First-principles data

Compound; Space group; Case; Method; Remark; Result; lab value
TaWMo₂C₄; P3m1; neutral missing Ta atom, calculated in a cell of 32 atoms; BLYP; -; near-Fermi-level density of states (DOS, window half-width ≈ 0.4 eV) 0.249 states/eV per atom; -
SrGe2; R-3m; neutral Sr vacancy, 24-atom cell, Ge-rich; PBEsol; doubtful; defect formation energy 1.32 eV; -
Co₃NiP₄; Pm; -; PBEsol; -; near-Fermi-level density of states (DOS, window half-width ≈ 0.4 eV) 0.538 states/eV per atom; -
Mo2IrCo; P4/mmm; (110) surface, 7.6 Å film; r2SCAN; -; surface energy σ 3.17 J/m²; -
stannite-type Cu₂ZnSnSe₄; -; substitutional Re impurity at the Sn site, 1 of 5 replaced; vdW-DF; doubtful: it includes the strain energy of another functional's geometry; substitution energy E_sub 2.58 eV; -
θ-Al2O3; C2/m; W substituting for Al (4-fold site), 1 in 12; PBEsol; -; "computed widest gap in the density of states around E_F 2.465 eV; computed gap between the highest occupied and lowest unoccupied levels 0.441 eV"; undoped Al2O3 (θ, C2/m): band gap = 7.4 eV
Ge5SSe3Te; R3m; Ga substituting for Ge (next to 3 S), 1 in 20; optB86b-vdW; doubtful: it includes the strain energy of another functional's geometry; substitution energy E_sub -0.04 eV; -
(010)-oriented Pb₄SnS₄Se surface; Imm2; 5.9 Å thick layer; r2SCAN; -; IP 4.49 eV; -